Relaxed structures from a DFT study of N on O's site near the interface of amorphous Al2O3 on amorphous In3GaZn2O8

They can include metastable forms and reference structures, such as a clean host or a free molecule. Learned potentials proposed many of the starting structures, and made any amorphous part.

A periodic cell (Al52Ga10In30NO157Zn20, charge +3), relaxed in r2SCAN:
270
Lattice="11 0 0 0 11 0 0 0 26.1985" pbc="T T T"
O 0.318 10.062 0.188
O 7.535 9.467 0.258
In 8.219 3.477 0.483
O 5.522 7.161 0.605
In 2.578 3.757 0.665
Zn 6.916 0.228 0.822
Zn 3.575 0.378 0.783
O 9.275 5.137 0.977
Ga 5.743 5.279 1.033
In 3.456 7.474 1.067
O 1.312 7.724 1.115
In 9.399 9.11 1.101
O 6.005 3.167 1.175
O 3.875 5.229 1.417
In 0.138 5.992 1.406
Zn 0.069 2.407 1.619
O 3.281 9.686 1.704
O 9.206 2.242 1.798
O 3.321 2.053 1.931
Zn 1.347 9.741 1.92
O 1.065 3.978 2.254
O 9.507 7.456 2.373
O 5.866 0.125 2.457
O 0.878 0.797 2.595
O 8.913 10.517 2.635
O 6.606 5.63 2.705
Zn 8.544 5.689 2.693
In 5.359 2.131 2.843
O 3.996 7.306 3.122
Zn 4.183 5.245 3.396
Ga 2.364 1.534 3.474
In 4.388 9.51 3.493
Ga 10.37 0.096 3.605
Zn 8.986 2.703 3.643
O 0.645 6.5 3.609
O 0.278 9.423 3.582
O 7.235 1.958 3.944
O 9.583 4.51 4.059
Ga 10.273 7.73 4.074
O 4.776 3.585 4.237
O 6.246 8.966 4.174
In 7.357 10.729 4.194
O 3.608 0.402 4.278
In 0.751 4.447 4.329
Zn 2.397 7.168 4.27
In 6.513 6.928 4.453
O 10.183 1.518 4.751
O 2.688 5.332 4.806
O 1.854 2.609 4.898
O 8.617 7.147 4.974
O 3.074 8.77 5.206
Zn 1.303 9.489 5.255
O 6.959 4.912 5.615
O 8.962 10.242 5.628
In 6.506 2.8 5.682
O 10.969 8.091 5.845
Zn 4.391 0.47 6.04
O 6.403 0.476 6.033
In 3.396 3.875 6.011
In 9.013 5.055 6.033
O 5.266 6.952 6.125
O 0.216 4.77 6.534
Zn 1.365 1.612 6.554
O 4.664 2.332 6.625
In 9.504 0.981 6.703
O 1.003 10.724 6.658
O 8.408 2.919 6.788
In 8.952 8.464 6.805
Zn 0.465 6.653 7.05
In 4.05 8.282 7.073
Zn 5.956 5.515 7.161
O 9.426 6.481 7.57
O 2.27 2.979 7.662
O 4.31 10.354 7.721
O 1.918 7.842 7.847
O 4.268 4.756 7.909
O 7.214 8.853 7.93
Ga 0.952 9.493 8.037
O 10.98 1.78 8.075
In 6.495 10.857 8.065
In 0.464 3.817 8.503
O 8.431 0.677 8.555
In 4.133 2.696 8.648
O 10.248 9.068 8.599
In 7.826 2.893 8.826
O 6.89 4.915 8.824
O 5.966 1.787 9.076
O 4.565 7.683 9.086
Zn 8.606 5.81 9.163
O 1.732 10.194 9.54
Zn 1.081 1.049 9.594
O 9.58 4.125 9.569
Zn 2.43 7.504 9.709
In 4.923 5.541 9.782
In 6.627 8.199 9.805
In 3.785 10.474 9.869
O 2.947 1.563 10.232
O 5.957 10.186 10.2
Ga 10.204 8.236 10.274
O 8.596 7.294 10.403
In 9.033 0.319 10.517
O 1.393 4.072 10.456
O 4.605 3.627 10.65
O 0.692 7.245 10.687
O 7.994 2.169 10.94
O 10.746 1.534 10.975
O 3.268 6.327 11.025
Zn 6.01 2.253 11.077
Ga 2.875 3.198 11.239
O 6.169 6.554 11.178
O 9.802 9.62 11.46
In 9.453 3.525 11.589
O 3.681 9.447 11.747
In 1.456 5.666 11.911
Zn 7.964 6.592 12.204
In 4.595 7.495 12.213
Zn 5.684 10.388 12.24
O 5.639 1.21 12.594
Ga 0.163 1.364 12.755
O 8.29 4.747 12.833
O 6.177 8.682 12.808
O 2.665 4.067 12.861
O 1.828 0.497 12.985
O 10.762 3.079 13.262
In 2.456 9.338 13.424
Ga 9.853 9.338 13.371
O 9.958 0.288 13.503
O 8.71 7.816 13.502
N 2.82 1.214 13.629
O 0.3 5.775 13.691
O 3.342 7.423 13.813
O 0.539 8.62 13.886
O 3.667 0.485 14.018
O 5.818 3.623 14.129
Zn 4.075 4.265 14.066
Ga 6.133 1.704 14.296
Al 7.589 4.118 14.373
Al 10.791 4.302 14.516
O 7.891 2.321 14.58
In 7.133 8.664 14.623
Al 0.549 7.104 14.834
O 6.535 10.687 14.792
O 9.177 9.713 15.191
In 9.132 0.839 15.387
O 7.164 5.575 15.438
O 9.298 4.433 15.472
O 2.879 9.281 15.523
O 4.011 5.58 15.687
Al 3.537 7.523 15.662
O 1.542 0.901 15.82
O 0.85 4.118 15.911
O 1.875 6.705 15.894
O 5.514 7.601 15.903
O 10.196 7.109 15.985
O 5.375 1.537 16.105
Al 8.701 6.133 16.242
O 3.006 3.236 16.346
Al 2.39 5.001 16.384
Al 5.644 5.753 16.374
Al 1.793 10.324 16.367
Al 6.201 0.033 16.478
Al 1.247 2.442 16.529
Al 9.704 8.747 16.528
O 10.335 2.115 16.636
O 8.05 7.965 16.757
O 7.878 0.233 17.044
O 0.26 9.594 16.993
Al 4.519 2.735 17.058
Al 9.432 3.533 17.22
O 5.577 4.129 17.304
O 5.432 9.725 17.357
Al 6.397 8.123 17.498
O 3.612 7.749 17.719
O 8.74 5.163 17.773
O 7.874 2.849 17.884
O 6.398 6.317 18.024
O 2.607 10.462 18.029
Al 7.062 4.434 18.223
O 2.223 5.237 18.173
Al 3.99 9.363 18.292
O 1.384 2.428 18.441
Al 7.816 1.208 18.485
O 4.086 1.934 18.575
Al 0.682 9.609 18.732
Al 2.522 6.88 18.807
Al 2.506 1.082 18.998
O 10.284 3.519 18.972
O 6.337 0.564 19.181
Al 1.019 4.363 19.187
O 1.233 8.019 19.156
O 6.68 8.495 19.239
O 10.022 9.127 19.289
O 9.273 0.921 19.443
Al 10.825 1.829 19.426
O 0.794 0.21 19.514
O 10.986 5.782 19.468
Al 7.089 6.793 19.737
Al 9.321 5.059 19.834
O 7.384 4.721 19.941
Al 10.536 7.453 19.943
O 8.817 6.825 19.991
Al 5.001 1.512 20.086
O 4.365 9.356 20.075
Al 6.249 9.949 20.299
Al 9.361 10.376 20.333
O 3.336 6.69 20.374
O 3.215 0.886 20.606
O 1.844 4.211 20.806
O 5.817 6.369 20.895
O 5.862 2.79 21.013
O 0.451 1.945 21.128
O 7.847 10.19 21.073
Al 4.692 7.731 21.204
O 5.458 0.313 21.407
Al 6.053 4.612 21.364
Al 0.902 0.23 21.547
O 9.748 4.626 21.528
O 1.95 9.792 21.525
Al 2.886 5.472 21.566
O 10.987 7.479 21.641
Al 3.696 10.388 21.579
O 10.334 10.463 21.761
O 6.021 8.776 21.887
Al 1.329 3.075 22.1
O 4.293 4.575 22.174
Al 6.461 1.621 22.377
Al 1.57 8.161 22.375
Al 10.981 5.753 22.47
O 3.529 8.242 22.511
O 8.127 2.265 22.693
O 1.772 6.283 22.66
Al 7.386 9.543 22.663
O 7.109 4.841 22.838
Al 8.76 4.109 22.945
O 2.738 2.494 23.031
O 0.527 4.048 23.276
O 3.885 10.882 23.346
O 1.014 0.562 23.375
O 8.83 8.857 23.442
Al 10.272 9.937 23.434
O 6.885 0.05 23.537
Al 4.119 3.46 23.551
O 5.536 2.402 23.708
O 9.691 5.863 23.703
O 0.654 8.854 23.836
Al 2.633 0.946 23.908
O 4.901 6.376 24.059
Al 6.468 5.737 24.249
Al 4.075 7.871 24.166
Al 8.593 1.6 24.295
Al 9.144 7.343 24.42
Al 5.325 10.77 24.39
O 9.796 0.305 24.533
O 9.293 3.363 24.581
O 5.337 9.047 24.775
O 7.461 7.088 24.852
Al 0.027 3.834 24.955
Al 0.486 0.594 25.34
O 3.984 3.387 25.327
O 2.739 8.036 25.28
O 2.295 0.646 25.566
Al 5.668 2.582 25.609
O 6.543 4.575 25.58
Al 0.951 8.409 25.602
O 7.452 1.764 25.66
O 5.153 0.756 25.847
O 0.354 2.306 25.842
O 10.195 7.778 25.752
Al 6.5 8.213 25.84
O 1.017 4.929 25.922

A periodic cell (Al52Ga10In30NO157Zn20, charge +5), relaxed in HSE06:
270
Lattice="11 0 0 0 11 0 0 0 26.1985" pbc="T T T"
O 0.305 10.05 0.203
O 7.531 9.459 0.286
In 8.255 3.47 0.467
O 5.543 7.184 0.627
In 2.612 3.788 0.661
Zn 6.868 0.207 0.805
Zn 3.569 0.39 0.765
O 9.284 5.116 1.048
Ga 5.774 5.31 1.032
In 3.48 7.489 1.059
O 1.331 7.704 1.115
In 9.392 9.102 1.091
O 6.042 3.188 1.178
O 3.91 5.237 1.431
In 0.134 6 1.358
Zn 0.095 2.431 1.585
O 3.286 9.698 1.72
O 9.236 2.264 1.821
Zn 1.351 9.72 1.906
O 3.351 2.059 1.951
O 1.095 4 2.248
O 9.53 7.472 2.388
O 5.868 0.149 2.496
O 0.893 0.824 2.594
O 6.606 5.668 2.749
Zn 8.552 5.712 2.723
O 8.93 10.487 2.679
In 5.403 2.159 2.821
O 4.005 7.322 3.123
Zn 4.203 5.229 3.396
Ga 2.384 1.535 3.47
In 4.38 9.521 3.492
Ga 10.405 0.117 3.563
O 0.65 6.509 3.648
O 0.309 9.441 3.603
Zn 9.016 2.688 3.661
O 7.256 1.953 3.977
O 9.624 4.489 4.123
Ga 10.29 7.753 4.078
O 6.222 9.007 4.21
In 7.367 10.737 4.202
O 3.528 0.346 4.337
O 4.786 3.557 4.251
In 0.774 4.464 4.298
Zn 2.417 7.154 4.255
In 6.517 6.981 4.451
O 10.191 1.467 4.791
O 2.703 5.315 4.828
O 1.843 2.621 4.888
O 8.614 7.148 4.978
O 3.086 8.727 5.248
Zn 1.335 9.5 5.26
In 6.503 2.786 5.687
O 6.975 4.868 5.653
O 8.89 10.239 5.721
O 10.948 8.117 5.866
Zn 4.401 0.46 6.048
In 3.381 3.833 6
In 9.011 5.062 6.04
O 6.4 0.488 6.065
O 5.348 6.987 6.161
Zn 1.32 1.612 6.518
O 4.664 2.331 6.636
O 0.22 4.77 6.634
In 9.468 0.971 6.721
O 1.056 10.713 6.684
O 8.394 2.886 6.834
In 8.941 8.454 6.822
Zn 0.449 6.662 7.03
In 4.058 8.261 7.076
Zn 5.95 5.488 7.159
O 9.384 6.474 7.57
O 2.266 2.944 7.669
O 4.33 10.331 7.75
O 4.263 4.752 7.911
O 1.915 7.825 7.859
O 7.243 8.869 7.995
Ga 0.957 9.475 8.033
O 10.969 1.755 8.079
In 6.496 10.846 8.073
In 0.459 3.77 8.523
O 8.425 0.657 8.593
In 4.141 2.703 8.639
O 10.265 9.048 8.613
In 7.813 2.88 8.841
O 6.883 4.877 8.847
O 5.964 1.778 9.079
O 4.569 7.66 9.065
Zn 8.589 5.794 9.169
O 1.761 10.174 9.53
Zn 1.125 1.029 9.578
O 9.579 4.112 9.608
Zn 2.369 7.48 9.712
In 4.9 5.544 9.777
In 6.59 8.194 9.811
In 3.794 10.434 9.879
O 2.98 1.555 10.219
O 5.921 10.166 10.215
Ga 10.168 8.222 10.281
O 1.427 4.088 10.416
O 8.559 7.285 10.398
In 9.102 0.348 10.501
O 4.605 3.626 10.617
O 0.635 7.197 10.684
O 8.008 2.143 10.927
O 10.79 1.52 10.959
O 3.247 6.34 11.013
Zn 5.992 2.217 11.072
Ga 2.889 3.201 11.218
O 6.12 6.581 11.153
O 9.722 9.63 11.428
In 9.383 3.531 11.616
O 3.654 9.445 11.756
In 1.471 5.652 11.921
Zn 7.925 6.63 12.221
In 4.562 7.494 12.228
Zn 5.672 10.362 12.294
O 5.663 1.19 12.592
Ga 0.14 1.385 12.755
O 2.676 4.059 12.827
O 8.237 4.762 12.804
O 6.147 8.645 12.833
O 1.798 0.505 12.969
O 10.742 3.118 13.202
Ga 9.83 9.367 13.376
O 9.911 0.315 13.459
N 2.805 1.202 13.51
O 8.673 7.871 13.488
In 2.443 9.338 13.452
O 0.297 5.772 13.657
O 3.311 7.425 13.808
O 0.518 8.614 13.822
O 3.619 0.487 13.967
O 5.796 3.616 14.109
Zn 4.016 4.202 14.162
Ga 6.128 1.714 14.298
Al 7.562 4.125 14.37
O 7.889 2.33 14.54
Al 10.781 4.308 14.509
In 7.109 8.662 14.653
Al 0.535 7.111 14.805
O 6.523 10.674 14.795
O 9.204 9.748 15.188
In 9.109 0.858 15.388
O 9.284 4.449 15.438
O 7.15 5.59 15.412
O 2.851 9.276 15.517
O 3.997 5.598 15.697
Al 3.516 7.523 15.677
O 1.534 0.901 15.799
O 0.859 4.109 15.875
O 1.851 6.702 15.868
O 10.174 7.122 15.939
O 5.505 7.608 15.899
O 5.364 1.539 16.084
Al 8.688 6.137 16.225
O 3.023 3.253 16.3
Al 2.372 5.015 16.389
Al 5.639 5.764 16.374
Al 1.793 10.336 16.379
Al 6.189 0.039 16.483
Al 1.241 2.437 16.517
Al 9.707 8.756 16.515
O 10.325 2.139 16.584
O 8.039 7.986 16.723
O 7.866 0.261 17.027
O 0.264 9.588 16.992
Al 4.524 2.743 17.053
Al 9.433 3.539 17.223
O 5.589 4.134 17.282
O 5.43 9.722 17.353
Al 6.394 8.125 17.501
O 8.741 5.167 17.747
O 3.593 7.754 17.708
O 7.88 2.857 17.884
O 6.403 6.322 18.01
O 2.621 10.472 18.018
Al 7.068 4.443 18.215
O 2.202 5.245 18.167
Al 3.99 9.363 18.295
O 1.385 2.411 18.412
Al 7.818 1.216 18.484
O 4.09 1.948 18.566
Al 0.673 9.602 18.734
Al 2.517 6.885 18.815
Al 2.514 1.083 18.991
O 10.298 3.52 18.959
O 6.337 0.571 19.172
Al 1.011 4.376 19.197
O 1.229 8.019 19.162
O 6.671 8.49 19.236
O 10.018 9.125 19.283
O 9.286 0.921 19.422
Al 10.838 1.827 19.422
O 0.803 0.202 19.509
O 10.979 5.784 19.482
Al 7.088 6.79 19.738
Al 9.317 5.068 19.847
O 7.384 4.734 19.931
O 8.815 6.828 19.984
Al 10.531 7.457 19.951
Al 5.007 1.52 20.081
O 4.368 9.36 20.073
Al 6.25 9.952 20.296
Al 9.367 10.38 20.323
O 3.344 6.689 20.369
O 3.231 0.891 20.592
O 1.857 4.214 20.799
O 5.821 6.373 20.901
O 5.861 2.801 21.017
O 0.477 1.943 21.114
O 7.853 10.194 21.059
Al 4.698 7.738 21.202
O 5.469 0.325 21.403
Al 6.053 4.619 21.375
Al 0.909 0.225 21.536
O 9.743 4.627 21.531
O 1.967 9.796 21.534
Al 2.892 5.479 21.568
O 10.986 7.485 21.646
Al 3.709 10.401 21.569
O 10.34 10.465 21.748
O 6.021 8.793 21.884
Al 1.345 3.076 22.09
O 4.293 4.585 22.197
Al 6.465 1.636 22.372
Al 1.574 8.159 22.372
Al 10.982 5.755 22.46
O 3.531 8.225 22.513
O 8.128 2.279 22.701
O 1.766 6.283 22.651
Al 7.396 9.555 22.651
O 7.111 4.845 22.848
O 2.737 2.492 23.046
Al 8.765 4.117 22.953
O 0.53 4.043 23.259
O 3.894 10.888 23.337
O 1.007 0.553 23.37
O 8.835 8.867 23.439
Al 10.281 9.942 23.419
O 6.902 0.062 23.534
Al 4.124 3.452 23.556
O 5.54 2.397 23.717
O 9.697 5.863 23.701
O 0.654 8.851 23.841
Al 2.626 0.931 23.896
O 4.92 6.397 24.103
Al 4.083 7.885 24.166
Al 8.586 1.591 24.287
Al 6.482 5.747 24.255
Al 9.159 7.351 24.405
Al 5.335 10.788 24.372
O 9.796 0.3 24.529
O 9.304 3.363 24.592
O 5.343 9.068 24.776
Al 0.049 3.807 24.931
O 7.48 7.098 24.853
Al 0.483 0.578 25.323
O 4.005 3.391 25.339
O 2.753 8.046 25.295
O 2.29 0.617 25.552
Al 5.69 2.591 25.608
O 6.574 4.601 25.602
Al 0.958 8.406 25.598
O 7.462 1.773 25.666
O 0.362 2.286 25.829
O 10.204 7.76 25.762
Al 6.504 8.217 25.822
O 5.167 0.757 25.852
O 1.021 4.895 25.924

A periodic cell (Al52Ga10In30NO157Zn20, charge +4, net moment 1 μB), relaxed in HSE06:
270
Lattice="11 0 0 0 11 0 0 0 26.1985" pbc="T T T"
O 0.315 10.053 0.204
O 7.531 9.458 0.287
In 8.251 3.468 0.485
O 5.539 7.18 0.638
In 2.61 3.766 0.678
Zn 6.878 0.208 0.82
Zn 3.578 0.374 0.775
Ga 5.77 5.305 1.049
O 9.289 5.108 1.063
In 3.47 7.476 1.064
O 1.32 7.696 1.116
In 9.39 9.095 1.103
O 6.037 3.172 1.186
O 3.905 5.222 1.436
In 0.144 5.978 1.395
Zn 0.086 2.409 1.603
O 3.284 9.684 1.725
O 9.226 2.252 1.831
Zn 1.347 9.72 1.917
O 3.345 2.04 1.957
O 1.091 3.974 2.265
O 9.524 7.461 2.388
O 5.867 0.137 2.497
O 0.884 0.801 2.61
Zn 8.553 5.697 2.747
O 8.921 10.479 2.684
In 5.397 2.146 2.837
O 6.605 5.65 2.756
O 3.98 7.297 3.122
Zn 4.179 5.211 3.409
Ga 2.379 1.516 3.482
In 4.366 9.491 3.51
Ga 10.393 0.091 3.59
O 0.633 6.474 3.636
O 0.298 9.417 3.604
Zn 9.001 2.659 3.678
O 7.238 1.938 3.994
O 9.607 4.462 4.133
Ga 10.276 7.723 4.085
O 6.214 8.975 4.211
In 7.351 10.715 4.218
O 3.535 0.33 4.334
O 4.769 3.544 4.257
In 0.754 4.429 4.331
Zn 2.397 7.127 4.264
In 6.507 6.945 4.475
O 10.175 1.445 4.809
O 2.678 5.293 4.838
O 1.835 2.593 4.896
O 8.599 7.114 4.967
O 3.076 8.701 5.24
Zn 1.322 9.463 5.263
In 6.481 2.752 5.719
O 6.959 4.833 5.692
O 8.893 10.212 5.711
O 10.94 8.072 5.86
In 3.373 3.828 6.025
Zn 4.379 0.434 6.067
O 6.385 0.465 6.07
In 9.002 4.998 6.07
O 5.282 6.909 6.136
Zn 1.314 1.59 6.541
O 4.632 2.306 6.652
O 0.188 4.719 6.65
O 1.063 10.679 6.683
In 9.464 0.931 6.752
O 8.389 2.849 6.842
In 8.919 8.421 6.82
Zn 0.417 6.613 7.052
In 4.037 8.212 7.083
Zn 5.93 5.468 7.206
O 2.236 2.964 7.648
O 9.354 6.444 7.565
O 4.309 10.281 7.73
O 1.897 7.776 7.838
O 4.248 4.717 7.956
O 7.203 8.82 7.953
Ga 0.933 9.424 8.014
O 10.977 1.688 8.094
In 6.481 10.813 8.085
O 8.404 0.617 8.609
In 0.469 3.696 8.589
O 10.24 8.994 8.58
In 4.085 2.672 8.675
In 7.791 2.865 8.843
O 6.864 4.852 8.879
O 4.577 7.6 9.043
O 5.945 1.769 9.062
Zn 8.575 5.772 9.179
O 9.598 4.116 9.599
O 1.735 10.024 9.553
Zn 1.074 0.91 9.651
Zn 2.286 7.534 9.735
In 4.825 5.484 9.845
In 6.553 8.143 9.789
In 3.781 10.417 9.856
O 2.972 1.439 10.074
O 5.935 10.132 10.174
Ga 10.132 8.194 10.266
O 8.509 7.276 10.392
O 1.443 3.887 10.528
In 9.005 0.34 10.56
O 0.553 7.087 10.623
O 4.525 3.537 10.688
O 10.689 1.533 10.93
O 7.987 2.189 10.901
O 3.199 6.387 11
Zn 5.98 2.232 11.065
O 6.07 6.539 11.176
O 9.721 9.611 11.407
Ga 2.887 2.945 11.452
In 9.406 3.524 11.605
O 3.716 9.475 11.748
In 1.476 5.566 11.877
Zn 7.896 6.639 12.23
In 4.53 7.513 12.237
Zn 5.643 10.341 12.279
O 1.7 0.452 12.603
O 5.901 1.145 12.563
Ga 0.104 1.355 12.731
O 8.26 4.765 12.805
O 6.176 8.618 12.809
N 2.77 1.338 12.886
O 2.72 4.151 12.884
O 10.752 3.104 13.211
O 9.811 0.331 13.402
Ga 9.86 9.375 13.363
O 8.702 7.874 13.49
In 2.523 9.575 13.494
O 0.318 5.796 13.633
O 3.551 0.759 13.682
O 3.321 7.571 13.832
O 0.575 8.696 13.823
O 5.815 3.623 14.097
Zn 4.06 4.256 14.177
Ga 6.124 1.716 14.284
Al 7.576 4.132 14.368
Al 10.805 4.333 14.487
O 7.884 2.349 14.593
In 7.126 8.676 14.631
Al 0.587 7.157 14.749
O 6.514 10.66 14.808
O 9.234 9.772 15.184
In 9.12 0.874 15.379
O 9.31 4.47 15.434
O 7.171 5.606 15.413
O 2.911 9.357 15.557
O 4.02 5.644 15.7
Al 3.53 7.583 15.667
O 1.52 0.93 15.759
O 0.872 4.139 15.868
O 1.873 6.743 15.857
O 10.215 7.14 15.899
O 5.54 7.642 15.913
O 5.368 1.552 16.082
Al 8.726 6.158 16.204
O 3.034 3.289 16.319
Al 2.385 5.053 16.375
Al 5.661 5.802 16.375
Al 1.807 10.391 16.379
Al 6.196 0.055 16.479
Al 1.262 2.465 16.49
Al 9.748 8.763 16.486
O 10.338 2.155 16.593
O 8.085 7.996 16.732
O 7.872 0.283 17.026
Al 4.54 2.768 17.044
O 0.287 9.613 16.999
Al 9.449 3.563 17.205
O 5.607 4.162 17.278
O 5.457 9.748 17.381
Al 6.436 8.155 17.503
O 8.765 5.194 17.741
O 3.6 7.786 17.711
O 7.899 2.885 17.887
O 6.424 6.348 18.017
O 2.636 10.519 18.025
Al 7.088 4.473 18.205
O 2.207 5.277 18.16
Al 3.998 9.395 18.285
O 1.398 2.432 18.408
Al 7.835 1.241 18.475
O 4.112 1.983 18.57
Al 0.683 9.627 18.737
Al 2.527 6.912 18.808
Al 2.534 1.119 18.991
O 10.314 3.546 18.96
O 6.361 0.601 19.185
Al 1.026 4.397 19.19
O 1.242 8.046 19.174
O 6.698 8.511 19.247
O 10.035 9.148 19.302
O 9.299 0.944 19.424
Al 10.853 1.849 19.415
O 0.814 0.223 19.522
O 10.998 5.806 19.498
Al 7.104 6.808 19.74
Al 9.335 5.084 19.843
O 7.396 4.756 19.929
O 8.83 6.843 19.994
Al 10.544 7.481 19.959
Al 5.028 1.549 20.079
O 4.378 9.385 20.073
Al 6.264 9.977 20.291
Al 9.378 10.407 20.328
O 3.356 6.706 20.364
O 3.245 0.925 20.594
O 1.87 4.228 20.798
O 5.835 6.395 20.908
O 5.876 2.824 21.027
O 0.484 1.963 21.117
O 7.863 10.217 21.067
Al 4.704 7.76 21.196
O 5.478 0.349 21.405
Al 6.068 4.64 21.376
Al 0.918 0.244 21.539
O 9.751 4.64 21.534
O 1.987 9.819 21.546
Al 2.902 5.496 21.563
Al 3.724 10.438 21.561
O 10.994 7.507 21.657
O 10.35 10.483 21.757
O 6.022 8.816 21.886
Al 1.354 3.094 22.092
O 4.303 4.604 22.198
Al 6.472 1.652 22.381
Al 1.587 8.174 22.377
Al 10.986 5.769 22.461
O 3.537 8.213 22.52
O 1.771 6.29 22.648
Al 7.4 9.571 22.65
O 8.137 2.288 22.71
O 7.119 4.856 22.857
O 2.748 2.511 23.049
Al 8.777 4.131 22.96
O 0.534 4.053 23.268
O 3.904 10.902 23.337
O 1.02 0.575 23.375
O 8.836 8.874 23.436
Al 10.284 9.945 23.422
O 6.902 0.069 23.54
Al 4.133 3.473 23.563
O 5.549 2.416 23.724
O 9.698 5.875 23.7
O 0.664 8.866 23.846
Al 2.64 0.949 23.901
O 4.918 6.383 24.127
Al 4.082 7.874 24.173
Al 8.6 1.603 24.296
Al 6.485 5.745 24.271
Al 9.154 7.36 24.405
Al 5.338 10.783 24.377
O 9.804 0.306 24.53
O 9.312 3.372 24.6
O 5.339 9.063 24.783
Al 0.058 3.806 24.943
O 7.477 7.102 24.858
Al 0.496 0.578 25.324
O 4.005 3.389 25.346
O 2.749 8.038 25.298
O 2.304 0.623 25.556
Al 5.69 2.586 25.617
O 6.579 4.602 25.62
Al 0.953 8.408 25.605
O 7.469 1.775 25.67
O 0.366 2.283 25.84
O 10.196 7.779 25.755
Al 6.499 8.216 25.834
O 5.172 0.753 25.854
O 1.027 4.889 25.941
